Calculated properties

the reaction Hf(CH3O)(MeCp)2(CH3)* + H* → Hf(CH3O)(MeCp)2* + CH4* on Hf/N-terminated HfN(100) was studied in rev-vdW-DF2 (remark: the barrier may be far too high, as the path may not begin at the reactant's lowest pose), where its Hf-C distance in the transition state (breaking bond) equals 3.75 Å, its C-H distance in the transition state (forming bond) equals 1.51 Å, its magnitude of the transition state's imaginary frequency (rigid slab) equals 751 cm-1, its net Bader charge on the adsorbate in the transition state equals -0.48 e and its zero-point correction to the forward barrier equals 0.10 eV.